DFT results

crystal  symmetry  case  functional  remark  result
CdZn2S2Se  C222  +0.5% biaxial strain in the (001) plane  HSE06  -  lattice constant a 3.833 Å; lattice constant b 7.078 Å; lattice constant c 9.080 Å; density 5.207 g/cm³; mean distance to the nearest neighbour 2.441 Å; shortest distance from Cd to its first shell of neighbours 2.576 Å
AlCuMo6  Pm-3, no. 200  -  GGA-PBEsol  -  shear modulus (Hill average) 118.6 GPa; Young's modulus (Hill average) 306.9 GPa; elastic constant C11 466.1 GPa; elastic constant C12 139.3 GPa; elastic constant C44 95.51 GPa; Poisson's ratio (Hill average) 0.294
AsBiGaIn  P3m1, no. 156  -  HSE12s  -  volume 30.1 Å³/atom
Au2BCIn2Ni4  I4/mmm, no. 139  -  SOGGA11  -  volume 14.1 Å³/atom
Pt3Ni3Ge2Si  P-62m  -  GGA-PBEsol  -  bulk modulus 213 GPa
PdS4Sn  C2/m, no. 12  -  rVV10  -  formation energy -0.41 eV/atom
Al2BGa2P5  R3m, no. 160  -  GGA-PBEsol  -  bulk modulus 93 GPa
Hf3InN4  Pm-3m, no. 221  -  r²SCAN  -  longitudinal speed of sound in a polycrystal 5.768 km/s; transverse speed of sound in a polycrystal 3.195 km/s; elastic Debye temperature 463.9 K
BaSrNb2O6  Fm-3m  at 10 GPa  AM05  -  density of states within about 0.2 eV of the Fermi level 0.219 states/eV per atom
AgCuN2O2Sn2  Pm, no. 6  -  r²SCAN  -  density 5.729 g/cm³; mean distance to the nearest neighbour 1.937 Å; lattice constant a 5.444 Å; lattice constant b 3.429 Å; lattice constant c 7.302 Å; β of the conventional cell 94.37 °
γ-magnesium orthogermanate  -  -  HSE06  doubtful: it includes the strain energy of another functional's geometry  formation energy -2.47 eV/atom
Pt2S8Se2Sn3  P3m1, no. 156  -0.5% uniaxial strain along [11-20]  optPBE-vdW  -  calculated smallest direct gap 1.266 eV
AuSr2  Pnnm, no. 58  -1.2% biaxial strain in the (010) plane  PET-MAD-S 1.6 (machine-learned potential)  -  energy relative to the unstrained cell 1.148 meV/atom; mean in-plane stress, positive in tension -0.365 GPa
AlTa5  Cmmm, no. 65  -  SevenNet-l3i5 (machine-learned potential)  doubtful: it relaxed to a cell whose proportions differ from the given one's by over 8%; without LO-TO splitting  highest zone-center phonon frequency 315 cm-1
Mo3Ta  Immm, no. 71  -  PBEsol+DMFT  -  largest lasting moment of a d shell in the paramagnet 0.065 μB; largest instantaneous moment of a d shell 1.755 μB; mass enhancement of the quasiparticles 1.080
AlCd2LiO4  I-42m, no. 121  -  r²SCAN  -  static dielectric constant 8.6